r2SCAN meta-GGA predicts that LiMnBO3 (P-6) has a net magnetization of 0.00 μB/atom. r2SCAN meta-GGA gives GdBiCuO4 (Cmcm) a net magnetization of 0.00 μB/atom.